Computed values

Task: estimate the harmonic transition-state theory on r²SCAN+rVV10//rev-vdW-DF2 result for the reaction CH3CCH3* → CH3CCH2* + H* on Si-terminated C49-TiSi2(021) (axes a < c < b) (remark: the same calculation in rev-vdW-DF2 missed its lab check on barriers).
Answer: lg(k_fwd/s⁻¹) at 200 °C 9.1, lg(k_fwd/s⁻¹) at 300 °C 9.8, lg(k_fwd/s⁻¹) at 400 °C 10.3 and log10 of the reverse reaction rate per site in s⁻¹ at unit coverages and 300 °C 5.6

Task: estimate the harmonic transition-state theory on optB88-vdW//rev-vdW-DF2 result for the surface reaction SiF* + H* → HF* + Si* on the Si-terminated CoSi₂(111) surface (remark: the same calculation in rev-vdW-DF2 missed its lab check on barriers).
Answer: log10(k_f/s⁻¹) at 200 °C, per site at unit coverages -7.8, log10(k_f/s⁻¹) at 300 °C, per site at unit coverages -4.1, log10(k_f/s⁻¹) at 400 °C, per site at unit coverages -1.4 and log10 of the reverse reaction rate per site in s⁻¹ at unit coverages and 300 °C 7.8

Task: estimate the harmonic transition-state theory on RPBE//rev-vdW-DF2 result for the reaction Al(CH3CH(CH2)CH3)F* → AlF* + CH3CH(CH2)CH3* on Al/Co-terminated CoAl(110).
Answer: lg(k_fwd/s⁻¹) at 200 °C 6.7, lg(k_fwd/s⁻¹) at 300 °C 7.7, lg(k_fwd/s⁻¹) at 400 °C 8.3 and log10 of the reverse reaction rate per site in s⁻¹ at unit coverages and 300 °C 7.2

Q: What does harmonic transition-state theory on optB88-vdW//rev-vdW-DF2 give for the surface reaction CH₂C(O)CHCHCHCH(ads) + O(ads) → CH₂C(O)CHCCHCH(ads) + OH(ads) on Rh(111) (remark: the same calculation in rev-vdW-DF2 missed its lab check on barriers)?
A: The log10(k_f/s⁻¹) at 200 °C, per site at unit coverages is -1.7, the log10(k_f/s⁻¹) at 300 °C, per site at unit coverages is 1.0, the log10(k_f/s⁻¹) at 400 °C, per site at unit coverages is 2.9 and the log10 of the reverse reaction rate per site in s⁻¹ at unit coverages and 300 °C is 2.7.

Task: estimate the harmonic transition-state theory on RPBE//rev-vdW-DF2 result for the reaction Ir(acac)(CO)2* → Ir(CH3C(O)CC(CH3)O)(CO)2* + H* on Ir(111) precovered with 7.4 O per nm² (1.61 nm² cell, acac: acetylacetonate) (remark: may be too fast, as any rise to the separated fragments isn't counted; the reactant is unbound in this method, so this means little).
Answer: lg(k_fwd/s⁻¹) at 200 °C -5.5, lg(k_fwd/s⁻¹) at 300 °C -2.4 and lg(k_fwd/s⁻¹) at 400 °C -0.1

Task: estimate the harmonic transition-state theory on r²SCAN+rVV10//rev-vdW-DF2 result for decomposition of adsorbed Ni(PF₃)₂ to adsorbed Ni(PF₃) and adsorbed PF₃ on Ni/Si-terminated NiSi(111) (remark: the same calculation in rev-vdW-DF2 missed its lab check on barriers).
Answer: lg(k_fwd/s⁻¹) at 200 °C 6.5, lg(k_fwd/s⁻¹) at 300 °C 7.6, lg(k_fwd/s⁻¹) at 400 °C 8.4 and log10 of the reverse reaction rate per site in s⁻¹ at unit coverages and 300 °C 3.5

Task: estimate the harmonic transition-state theory on optB88-vdW//rev-vdW-DF2 result for decomposition of adsorbed CCCCC to adsorbed CCC and adsorbed C2 on Al/Rh-terminated RhAl(110) (remark: the same calculation in rev-vdW-DF2 missed its lab check on barriers).
Answer: lg(k_fwd/s⁻¹) at 200 °C -6.3, lg(k_fwd/s⁻¹) at 300 °C -3.0, lg(k_fwd/s⁻¹) at 400 °C -0.8 and log10 of the reverse reaction rate per site in s⁻¹ at unit coverages and 300 °C 1.4

Task: estimate the harmonic transition-state theory on optB88-vdW//rev-vdW-DF2 result for the decomposition of surface-bound SiH₃F to surface-bound SiH₂F and hydrogen adatom on W(110) (remark: the same calculation in rev-vdW-DF2 missed its lab check on barriers; it probably has a faster way to split).
Answer: lg(k_fwd/s⁻¹) at 200 °C 12.7, lg(k_fwd/s⁻¹) at 300 °C 12.8, lg(k_fwd/s⁻¹) at 400 °C 12.8, log10 of the reverse reaction rate per site in s⁻¹ at unit coverages and 300 °C 9.8 and log10 of the reaction probability per incident gas molecule at 300 °C 0.0

Q: What does harmonic transition-state theory on RPBE//rev-vdW-DF2 give for the reaction AlClF2* → AlClF* + F* on Al/Ni-terminated NiAl(110)?
A: The lg(k_fwd/s⁻¹) at 200 °C is 5.6, the lg(k_fwd/s⁻¹) at 300 °C is 6.9, the lg(k_fwd/s⁻¹) at 400 °C is 7.9, the log10 of the reverse reaction rate per site in s⁻¹ at unit coverages and 300 °C is 11.1 and the log10 of the reaction probability per incident gas molecule at 300 °C is -0.8.

Task: estimate the harmonic transition-state theory on optB88-vdW//rev-vdW-DF2 result for the reaction Ru(PhEt)(chd)* → Ru(cyclo[CH2CHCHCHCHCH])(PhEt)* + H* on Ru(0001) precovered with 5.0 O per nm² (1.59 nm² cell, PhEt: ethylbenzene, chd: 1,3-cyclohexadiene) (remark: the same calculation in rev-vdW-DF2 missed its lab check on clean surfaces' barriers; may be too fast, as any rise to the separated fragments isn't counted).
Answer: lg(k_fwd/s⁻¹) at 200 °C 0.2, lg(k_fwd/s⁻¹) at 300 °C 2.5 and lg(k_fwd/s⁻¹) at 400 °C 4.1

Task: estimate the harmonic transition-state theory on r²SCAN+rVV10//rev-vdW-DF2 result for the reaction Mo((CH3)3CN)2(N(CH3)2)2(NH3)* → Mo((CH3)3CN)2(N(CH3)2)2* + NH3* on Mo/N-terminated β-Mo2N(001) (remark: the same calculation in rev-vdW-DF2 missed its lab check on barriers; the program warned about an electronic state).
Answer: lg(k_fwd/s⁻¹) at 200 °C 8.7, lg(k_fwd/s⁻¹) at 300 °C 9.8, lg(k_fwd/s⁻¹) at 400 °C 10.5 and log10 of the reverse reaction rate per site in s⁻¹ at unit coverages and 300 °C 0.4

Q: What does harmonic transition-state theory on RPBE//rev-vdW-DF2 give for the decomposition of surface-bound CH₂CCH to surface-bound CHCCH and hydrogen adatom on Mo(110)?
A: The lg(k_fwd/s⁻¹) at 200 °C is 5.4, the lg(k_fwd/s⁻¹) at 300 °C is 6.7, the lg(k_fwd/s⁻¹) at 400 °C is 7.6 and the log10 of the reverse reaction rate per site in s⁻¹ at unit coverages and 300 °C is 4.3.

Q: What does harmonic transition-state theory on optB88-vdW//rev-vdW-DF2 give for the reaction Al(CH3)3* + TaI5* → Al(CH3)3I* + TaI4* on Al-terminated Al3Ta(110) (remark: the same calculation in rev-vdW-DF2 missed its lab check on barriers; only an estimate, as no saddle converged; further bonds break past the saddle)?
A: The log10(k_f/s⁻¹) at 200 °C, per site at unit coverages is 7.5, the log10(k_f/s⁻¹) at 300 °C, per site at unit coverages is 8.3, the log10(k_f/s⁻¹) at 400 °C, per site at unit coverages is 8.8 and the log10 of the reverse reaction rate per site in s⁻¹ at unit coverages and 300 °C is -1.6.

Task: estimate the harmonic transition-state theory on r²SCAN+rVV10//rev-vdW-DF2 result for AlClF₂* → AlF₂* + Cl* on the Al-terminated RuAl(100) surface (remark: the same calculation in rev-vdW-DF2 missed its lab check on barriers).
Answer: lg(k_fwd/s⁻¹) at 200 °C -0.3, lg(k_fwd/s⁻¹) at 300 °C 2.0, lg(k_fwd/s⁻¹) at 400 °C 3.7, log10 of the reverse reaction rate per site in s⁻¹ at unit coverages and 300 °C 9.6 and log10 of the reaction probability per incident gas molecule at 300 °C 0.0

Task: estimate the harmonic transition-state theory on r²SCAN+rVV10//rev-vdW-DF2 result for the decomposition of adsorbed SiIOC(CH₃)(CHC(CH₃)(O)) to adsorbed acetylacetonate and adsorbed SiI on the ruthenium/silicon-terminated (110) face of RuSi in the CsCl structure (acac: acetylacetonate) (remark: the same calculation in rev-vdW-DF2 missed its lab check on barriers).
Answer: lg(k_fwd/s⁻¹) at 200 °C 3.9, lg(k_fwd/s⁻¹) at 300 °C 5.3, lg(k_fwd/s⁻¹) at 400 °C 6.2 and log10 of the reverse reaction rate per site in s⁻¹ at unit coverages and 300 °C 10.8

Q: What does harmonic transition-state theory on optB88-vdW//rev-vdW-DF2 give for the reaction Cu(dmap)2* → Cu(CH3N(CH3)CH2C(CH3)O)(dmap)* + H* on Al-terminated θ-CuAl2(001) precovered with 21.9 Cu per nm² (1.83 nm² cell, dmap: 1-dimethylamino-2-propoxide) (remark: the same calculation in rev-vdW-DF2 missed its lab check on clean surfaces' barriers; the surface itself rearranges; a bond is so stretched that an adsorbate may be little more than its pieces; the layer has a lower arrangement that the search missed; the barrier may be far too high, as the path may not begin at the reactant's lowest pose; the layer rearranges into a lower form than its reference; the layer is metastable; may be too fast, as any rise to the separated fragments isn't counted)?
A: The lg(k_fwd/s⁻¹) at 200 °C is 0.3, the lg(k_fwd/s⁻¹) at 300 °C is 2.6 and the lg(k_fwd/s⁻¹) at 400 °C is 4.3.

Q: What does harmonic transition-state theory on rev-vdW-DF2 give for HCl* dissociation to Cl* and H* on the Si-terminated (112) surface of tetragonal MoSi₂ (remark: this method missed its lab check on barriers)?
A: The lg(k_fwd/s⁻¹) at 200 °C is 10.2, the lg(k_fwd/s⁻¹) at 300 °C is 10.5, the lg(k_fwd/s⁻¹) at 400 °C is 10.7, the log10 of the reverse reaction rate per site in s⁻¹ at unit coverages and 300 °C is -3.6 and the log10 of the reaction probability per incident gas molecule at 300 °C is -1.4.

Q: What does harmonic transition-state theory on rev-vdW-DF2 give for the reaction AlBr* → Al* + Br* on Al-terminated γ-TiAl(110) (remark: this method missed its lab check on barriers)?
A: The lg(k_fwd/s⁻¹) at 200 °C is 3.2, the lg(k_fwd/s⁻¹) at 300 °C is 4.8, the lg(k_fwd/s⁻¹) at 400 °C is 5.9, the log10 of the reverse reaction rate per site in s⁻¹ at unit coverages and 300 °C is 11.4 and the log10 of the reaction probability per incident gas molecule at 300 °C is 0.0.

Q: What does harmonic transition-state theory on RPBE//rev-vdW-DF2 give for the surface reaction CH₃C(CH)CH₂_ads → CH₃C(CH)CH_ads + H_ads on Al₃Sc(111), Al/Sc termination?
A: The lg(k_fwd/s⁻¹) at 200 °C is 8.6, the lg(k_fwd/s⁻¹) at 300 °C is 9.4, the lg(k_fwd/s⁻¹) at 400 °C is 9.9 and the log10 of the reverse reaction rate per site in s⁻¹ at unit coverages and 300 °C is 5.2.

Q: What does harmonic transition-state theory on optB88-vdW//rev-vdW-DF2 give for the reaction Al(N(CH3)2)(C2H5)2* → Al(N(CH3)2)(C2H5)* + C2H5* on Al-terminated Al3Ti(110) (remark: the same calculation in rev-vdW-DF2 missed its lab check on barriers; the saddle is mainly another motion than the bond's breaking)?
A: The lg(k_fwd/s⁻¹) at 200 °C is 9.3, the lg(k_fwd/s⁻¹) at 300 °C is 9.7, the lg(k_fwd/s⁻¹) at 400 °C is 10.0, the log10 of the reverse reaction rate per site in s⁻¹ at unit coverages and 300 °C is 7.7 and the log10 of the reaction probability per incident gas molecule at 300 °C is 0.0.

Task: estimate the harmonic transition-state theory on RPBE//rev-vdW-DF2 result for Ni(cyclo-CCHCHCHCH)* → Ni* + cyclo-CCHCHCHCH* on Ni(111) (remark: the saddle has no imaginary mode on a rigid slab).
Answer: lg(k_fwd/s⁻¹) at 200 °C 4.5, lg(k_fwd/s⁻¹) at 300 °C 6.0, lg(k_fwd/s⁻¹) at 400 °C 7.0 and log10 of the reverse reaction rate per site in s⁻¹ at unit coverages and 300 °C 11.7

Q: What does harmonic transition-state theory on r²SCAN+rVV10//rev-vdW-DF2 give for the surface reaction Ta(HBr)(NH₂)Br₄* → Ta(NH₂)Br₄* + HBr* on the N termination of ε-phase TaN(101̄1) (remark: the same calculation in rev-vdW-DF2 missed its lab check on barriers; only an estimate, as no saddle converged; a reactant or product has no intact minimum; further bonds break past the saddle)?
A: The lg(k_fwd/s⁻¹) at 200 °C is 12.4, the lg(k_fwd/s⁻¹) at 300 °C is 12.4 and the lg(k_fwd/s⁻¹) at 400 °C is 12.4.

Task: estimate the harmonic transition-state theory on rev-vdW-DF2 result for the decomposition of surface-bound CH₂C(CH)O to surface-bound CH₂C(C)O and hydrogen adatom on Pt(111) (remark: this method missed its lab check on barriers).
Answer: lg(k_fwd/s⁻¹) at 200 °C 9.2, lg(k_fwd/s⁻¹) at 300 °C 9.9, lg(k_fwd/s⁻¹) at 400 °C 10.4 and log10 of the reverse reaction rate per site in s⁻¹ at unit coverages and 300 °C 8.1

Q: What does harmonic transition-state theory on RPBE//rev-vdW-DF2 give for SiF₂N(CH₃)₂(a) → N(CH₃)₂(a) + SiF₂(a) at the Si-terminated TaSi₂(101̄2) surface?
A: The lg(k_fwd/s⁻¹) at 200 °C is 6.6, the lg(k_fwd/s⁻¹) at 300 °C is 7.9, the lg(k_fwd/s⁻¹) at 400 °C is 8.8 and the log10 of the reverse reaction rate per site in s⁻¹ at unit coverages and 300 °C is 12.0.